Simulation summary

F₆MoSr in Fm3̄m, Cl_F, site fraction 1/24 | PBEsol | energy of substitution 2.13 eV